First-principles data

| Crystal | Space group | Functional | Remark | Formation energy [eV per atom] | lab value |
|---|---|---|---|---|---|
| BaSrPt2O6 | No. 156 | PBEsol | - | -1.56 | - |
| Mn4CuTe8 | F-43m | HSE06 | - | -0.36 | - |
| Ba2AcLaO4I2 | No. 8 | r2SCAN | - | -3.15 | - |
| TiSe | Pnma | AM05 | doubtful: it includes the strain energy of another functional's geometry | -1.17 | TiSe (phase not stated): formation enthalpy -222 kJ/mol (298.15 K, provisional value, uncertainty 42 kJ/mol, phase homogeneity range uncertain, calorimetry) |